DFT results

compound, space group, case, method, result
Hf3Zr3CoAlIn, P-6, -, DFT (r2SCAN), density of states within about 0.4 eV of the Fermi energy 0.941 states/eV per atom; energy relative to the composition-weighted average of Hf3Zr3CoIn2 and Hf3Zr3CoAl2 in their P-62m forms -0.916 meV per atom
TiCuAl, Amm2, "Ag substituting for Cu (site 2 of 3), 1 in 12", hybrid DFT (HSE06), density of states within about 0.4 eV of the Fermi energy 0.360 states/eV per atom; spin polarisation of the electronic states near the Fermi level -1.18 %; total spin moment per cell 17.27 μ_B; largest single-site spin moment (m_max) 1.293 μ_B
VCuZn6, P4/mmm, "neutral antisite vanadium on the Zn sublattice (next to 2 Cu, 2 V and 8 Zn), 32-site supercell", DFT (PBEsol), density of states within about 0.4 eV of the Fermi energy 0.480 states/eV per atom
Ti4SnBiN2, P-6m2, "neutral V_{Bi}, 32-site supercell", DFT (r2SCAN), density of states within about 0.4 eV of the Fermi energy 0.610 states/eV per atom
SrMnSi, P4/nmm, -, DFT (PBEsol), density of states within about 0.4 eV of the Fermi energy 0.754 states/eV per atom; spin polarisation of the electronic states near the Fermi level -20.76 %; modulus of rigidity (Hill average) 25.14 GPa; aggregate Young's modulus Y (VRH) 60.74 GPa; C11 87.14 GPa; C12 30.65 GPa
La3Ni3Au3Sn5Sb, P1, dopants close together, DFT (PBEsol), density of states within about 0.4 eV of the Fermi energy 0.413 states/eV per atom
MgLa2Al, P4/mmm, -, DFT (PBEsol), density of states within about 0.4 eV of the Fermi energy 0.839 states/eV per atom
Ti2Ag, I4/mmm, "Cu_{Ag}, 1/9 substitution", DFT (r2SCAN), density of states within about 0.4 eV of the Fermi energy 0.722 states/eV per atom